Calculations on Tl6Se2S (space group C2/m, #12) with HSE06+D3 yield a bulk modulus K at the HSE06 level of 25 GPa, a shear modulus (HSE06) of 10 GPa, a HSE06 Young's modulus of 27 GPa, an average sound velocity of 1.19 km/s and a minimum shear modulus of 3.8 GPa.
Calculations on Nb2WCoB3 (space group Cmcm, #63) with r2SCAN meta-GGA yield a bulk modulus of 288 GPa.
With r2SCAN meta-GGA, we obtain for La2V2Ge3 (space group Ima2, #46) a ρ of 6.03 g/cm^3, an energy relative to competing phases of 247 meV per atom, a crystal binding energy relative to isolated atoms of 4.59 eV/atom and a density of states at the Fermi level of 0.53 per eV per atom.
With r2SCAN+rVV10, we obtain for the (0001) surface of rhombohedral AgBiSe2 (space group R-3m) a surface energy σ of 0.6 J/m^2.
Calculations on CdAl3Sb5 (space group I41/a, #88) with r2SCAN+rVV10 yield a total magnetic moment per atom of 0.0 μ_B/atom.
With r2SCAN meta-GGA, we obtain for Co8Si (space group I4/mmm, #139) a formation energy of -0.1 eV/atom.
Calculations on ordered BaTe0.2S0.8 (space group R-3m, #166) with r2SCANh yield a total magnetic moment per atom of 0.0 μ_B/atom.
With r2SCAN meta-GGA, we obtain for the (100) face of LaAlTcO5 (space group C2/c, #15) a surface energy σ of 1.1 J/m^2.